the reaction Ru(C2H4)Cl(CO)3* → RuCl(CO)3* + C2H4* on Al-terminated RuAl(100) / optB88-vdW//rev-vdW-DF2 (remark: the same calculation in rev-vdW-DF2 missed its lab check; further bonds break past the saddle) / E_a from the adsorbed reactant: 0.74 eV
surface decomposition of MoOBr* to MoBr* + O* on the Si termination of tetragonal-phase MoSi2(112) / optB88-vdW//rev-vdW-DF2 (remark: the same calculation in rev-vdW-DF2 missed its lab check) / E_a from the adsorbed reactant: 0.99 eV
O-transfer step from adsorbed RuO(C6H6) to the Ru(10-11) surface, RuO(C6H6)* → Ru(C6H6)* + O* / r2SCAN+rVV10//rev-vdW-DF2 (remark: the same calculation in rev-vdW-DF2 missed its lab check; close to its periodic image, so may depend on the cell's size) / E_a from the adsorbed reactant: 0.38 eV
reaction Mo((CH3)3CN)2(N(CH3)2)2(NH2)* → Mo((CH3)3CN)2(N(CH3)2)(NH2)* + N(CH3)2* on Mo/N-terminated β-Mo2N(001) / optB88-vdW//rev-vdW-DF2 (remark: the same calculation in rev-vdW-DF2 missed its lab check) / E_a from the adsorbed reactant: 0.17 eV
the reaction Al(Me-amd)(CH3)2* → Al(Me-amd)(CH3)* + CH3* on Al/Sc-terminated Al3Sc(111), Me-amd: N,N'-dimethylacetamidinate / rev-vdW-DF2 (remark: this method missed its lab check) / E_a from the adsorbed reactant: 0.56 eV / transition-state level on the energy profile, with the gas-phase reactant as zero: -0.76 eV
CH3C(CH3)O(ads) → CH3CCH3(ads) + O(ads) on Si-terminated C54-phase TiSi2(111) / r2SCAN+rVV10//rev-vdW-DF2 (remark: the same calculation in rev-vdW-DF2 missed its lab check) / E_a from the adsorbed reactant: 0.52 eV / transition-state level on the energy profile, with the gas-phase reactant as zero: -0.72 eV
surface decomposition of CH2NH* to CH2N* + H* on the Si termination of NiSi2(111) / rev-vdW-DF2 (remark: this method missed its lab check) / E_a from the adsorbed reactant: 1.09 eV / transition-state level on the energy profile, with the gas-phase reactant as zero: -0.33 eV
COOH* ⟶ CO2* + H* dissociation on the mixed Ru/Si-terminated (110) facet of RuSi (CsCl type) / r2SCAN+rVV10//rev-vdW-DF2 (remark: the same calculation in rev-vdW-DF2 missed its lab check) / E_a from the adsorbed reactant: 1.24 eV
CH3CH(C)NCHCNCCH* dissociation into CH3CH(C)NCHCNC* and CH* on Ni(111) / r2SCAN+rVV10//rev-vdW-DF2 (remark: the same calculation in rev-vdW-DF2 missed its lab check; the saddle has no imaginary mode on a rigid slab; the surface itself rearranges) / E_a from the adsorbed reactant: 0.90 eV
CH2CHCHC* → CHCHCHC* + H* step on the Al-terminated γ-TiAl(110) slab / RPBE//rev-vdW-DF2 / E_a from the adsorbed reactant: 0.87 eV
decomposition CH3CH2CH* → CH3CH2C* + H* over Si-terminated IrSi(011), indexed with b < a < c / r2SCAN+rVV10//rev-vdW-DF2 (remark: the same calculation in rev-vdW-DF2 missed its lab check) / E_a from the adsorbed reactant: 1.19 eV
surface reaction cyclo[C(CH2CH3)(O)CHCHCHCH](ads) → EtCp(ads) + O(ads) on Co(0001) / rev-vdW-DF2 (remark: this method missed its lab check) / E_a from the adsorbed reactant: 0.35 eV